PBEsol ΔSCF on r2SCAN geometries predicts that a Mo atom (bonded to 1 O at 2.10 Å, 1 C at 2.28 Å and 8 Mo at 2.61 to 3.26 Å; bonded to the added C; in the electrode's outer plane) at C on O's site (0.9 Å outside the electrode's outer plane) in a stack of amorphous Al2O3 film with Mo(110) top and bottom electrodes and 6.2 × 10¹⁴ cm⁻² of extra oxygen (remark: atoms' shifts narrowly missed their lab check; one small model of the interface; the stack has a lower, rebuilt form; includes a wider rearrangement of the stack; atoms move off their sites) has a Mo 3d core-level shift relative to the same atom in the defect-free structure of -0.39 eV, a contribution of initial-state effects to the molybdenum 3d XPS shift compared with the same atom without the defect of -0.39 eV and a final-state component of the Mo 3d CLS vs. the same atom in the defect-free cell of 0.00 eV.
r²SCAN gives a Ga atom (bonded to 4 O; 3.58 Å from the defect) at an O vacancy (charge +2; the missing O was bonded to 1 In, 1 Ga and 1 Zn; nearest metals In at 2.1 Å, Ga at 2.4 Å, Zn at 2.7 Å, Ga at 3.6 Å and Ga at 3.7 Å) in a-InGaZnO4 (cooling rate 3 K/ps) (remark: such values missed their lab check; a learned potential made the glass; includes a lasting rearrangement of the glass; the sign means little, as η is near 1) a C_Q(⁷¹Ga) of -17.0 MHz and an EFG asymmetry parameter η of 0.90.
HSE06 at r2SCAN's lattice predicts that the boron-boron pair (B_Si–B_Si) in 3C-carborundum (space group F-43m, #216) (3C polytype, charge -1, Cs symmetry, local vibrational mode: the 2nd highest of 4, mostly of atoms other than the defect's B and B, in a phonon gap) (remark: its lab check passed, but had no case like this) has a harm. freq. of 719 cm-1.
PBEsol on HSE06 geometries predicts that Y on C's site in C (space group Fd-3m) (charge 0, spin 1/2, about Cs symmetry, nucleus: C with 3 C at 1.46 to 1.50 Å and 1 Y at 1.94 Å, with the most spin, mean of 2 alike) has an isotropic HFCC for ¹³C of 27.0 MHz, a ¹³C anisotropic hyperfine parameter b (A∥ = a + 2b) of 35.3 MHz and an integrated spin magnetization in the atom's Voronoi volume of 0.274 electrons.
r2SCAN ΔSCF on r2SCAN+rVV10 geometries predicts that a C atom (in C4H10AlO; bonded to H, O and 2 C) of the adsorbed product of the step O-H* + AlMe2(OiPr) → O-AlMe(OiPr)* + CH4 on hydroxylated anatase TiO2(001) slab with 4.7 terminally bound OH per nm² of surface (coverage 0.78 per nm²) (remark: not checked against measurements; the real surface's full reconstruction is left out; the product may have lower forms) has a carbon 1s core-electron binding energy shift (ΔCEBE) relative to C bonded to H, O and 2 C in gaseous (CH3)2AlOCH(CH3)2 of -0.24 eV, an initial-state part of the C 1s shift (relative to C bonded to H, O and 2 C in gaseous AlMe2(OiPr)) of 0.72 eV and a core-hole screening contribution to the C 1s shift relative to C bonded to H, O and 2 C in gaseous dimethylaluminium isopropoxide of -0.96 eV.
RPBE//rev-vdW-DF2 gives Ir(CH2CHCH2)3 adsorbed on Ir(211) precovered with 7.7 O per nm² (1.82 nm² cell) (remark: the same calculation in rev-vdW-DF2 missed its lab check on clean surfaces) an adsorption energy (negative values indicate binding) of -0.10 eV.
optB86b-vdW gives 4L GaSe (AbbA/BccB/CbbC/BccB) (sites lettered from the bottom, anions in capitals) (remark: not checked against measurements) an E_v vs. top-surface vacuum level of -5.416 eV and a conduction band edge E_c relative to the vacuum level on the upper side of -4.290 eV.
r2SCAN+rVV10 gives the added Zr atom (originally bonded to 6 F) carrying 1 CH3CN on β-ZrF4(100) with one added ZrF4 unit (1.54 nm² cell) a Bader charge q of the zirconium atom of 2.84 e, a Σq_Bader over the ligands of 0.11 e, a displacement of the Zr atom away from the surface of 0.39 angstrom, a minimum bond length of the Zr atom to the surface of 2.07 angstrom and a number of unbroken bonds between the Zr atom and the surface of 3.
r2SCAN on r2SCAN+rVV10 geometries gives a surface Si atom (bonded to 3 N, and to Cl of the adsorbate; 0.4 Å above the adsorbate-free surface's top heavy atom) beside reacted SiH2Cl2 (split into ClH2Si (on N) and Cl (on Si)) on clean β-Si3N4(10-10) surface (coverage 0.76 per nm²) (remark: other products may be lower) a net Bader charge of the silicon atom in the ground state of 3.06 e and a Bader charge of Si with the core hole (hole charge included) of 2.91 e.
harmonic transition-state theory on r2SCAN+rVV10//rev-vdW-DF2 gives the reaction Al(CH3)2Cl* + RuF5* → Al(CH3)2ClF* + RuF4* on the Al/Ru-terminated RuAl(110) surface (remark: the same calculation in rev-vdW-DF2 missed its lab check on barriers; an adsorbate has partly split; the energy of spin polarization is rev-vdW-DF2's; the path may rise further; only an estimate, as no saddle converged; the slab's lower magnetic state isn't used; further bonds break past the saddle) a base-10 logarithm of the per-site reverse rate constant in s⁻¹ at 300 °C and unit coverages of 0.3.
PW6B95-D3(BJ)//ωB97X-D3(BJ) gives the gas-phase reaction of CpMo(CO)2(allyl) with AlH(CH3)2 to give CpMo(CO)2H and Al(CH2CHCH2)(CH3)2 (remark: not checked against measurements) an enthalpy change of the reaction at 298 K of 128.2 kJ/mol.
HSE06 gives a Ge dangling bond (backed by three Ge) with added F near the interface of GeO2 on Ge(001) (model 2) (0.0 Å into the Ge from interface 2) (remark: one site in one model; shallow levels aren't counted; a lower structure may be missing) a q for all E_F within the Ge band gap of 0.00 e.